Simulation summary

## hexagonal NbAuAl (space group P63/mmc, hexagonal)
HSE12 results
volume: 16.6 Å³/atom

## trigonal Hf2C (space group P-3m1, trigonal), in the unit cell of Ta2C
r2SCAN results
mean distance to the nearest neighbour: 2.188 Å
mean distance from the Hf site to its 3 nearest neighbours: 2.188 Å